formula, symmetry, method, average volume per atom [Å³/atom]
tetragonal Al₂Be₃Si₃As₈, "P-4, no. 81", hybrid DFT (HSE06), 19.9